Simulation summary

r2SCAN predicts that LaAlF6 in Fm-3m (+1% uniaxial strain along [110]) (remark: doubtful) has a hole effective mass (harmonic mean over directions) of 5.797 m_e.

r2SCAN gives tetragonal Cd2MoWO8 in I-4 (remark: doubtful) a hole effective mass (harmonic mean over directions) of 2.631 m_e.